compound	system	method	remark	position of the +2/+1 charge transition level relative to the valence-band maximum of 4H-SiC [eV]
an O vacancy with added 2 H near the interface of SiO2 on the polar faces of 4H-SiC	5.0 Å into the amorphous SiO2 from interface 1, the Si face, (0001), of 4H-SiC against SiO2	r2SCAN meta-GGA	one site in one model; a metastable level in HSE06; the passivant doesn't stay bonded at the defect; the same calculation in HSE06 missed its lab check	1.47